Simulation summary

Mn3Co2NiPb6 (space group Cmmm) by DFT-r2SCAN (remark: doubtful) -> mean atomic volume 21.4 A^3/atom
Ta2NbN3 (space group P-6), -1% isotropic strain within the (10-10) plane by DFT (LDA) (remark: doubtful) -> average DOS within approximately ±0.2 eV of the Fermi level 0.107 states/eV per atom
In4GaAlSb6 (space group P3m1) by DFT-PBEsol -> mean atomic volume 32.7 A^3/atom
La2TiGaO6 (space group P4/mmm), under 10 GPa pressure by DFT-HSE06 -> largest on-site spin moment 0.443 μ_B
LaPbAlTiO6 (space group P4_2/mmc) by DFT-PBEsol -> hole eff. mass (directional harmonic avg.) 0.862 m_0, energy per atom referenced to the F-43m atomic arrangement 11.41 meV/atom
VInAs (space group C2) by DFT-r2SCAN -> average DOS within approximately ±0.2 eV of the Fermi level 0.539 states/eV per atom
Co2PdNi (space group Cmmm) by DFT-r2SCAN -> magnetization M 1.23 Bohr magnetons per atom
MgAl2HfO6 (space group R32) by r²SCAN+rVV10 -> conduction-band effective mass 0.55 m_0
Ti6FeTeS (space group P-6) by PET-OMat-S (machine-learned potential) -> bulk modulus 128 GPa
BaAlSiH (space group P3m1), -2.4% isotropic strain within the (0001) plane by PET-MAD-S 1.6 (machine-learned potential) -> strain-induced change in total energy 10.13 meV/atom, mean in-plane stress (negative in compression) -3.321 GPa
cubic BaTiO3 (space group Pm-3m), +2% axial strain in the [001] direction by revPBE -> conduction-band effective mass 0.59 m_0 [experiment: unstrained BaTiO3 (P4mm): electron mass 6.5 m_e]
FeZn3C4 (space group Immm), under 4 GPa pressure by SevenNet-0 (machine-learned potential) (remark: doubtful: it relaxed to a cell whose proportions differ from the given one's by over 8%) -> mean atomic volume 9.7 A^3/atom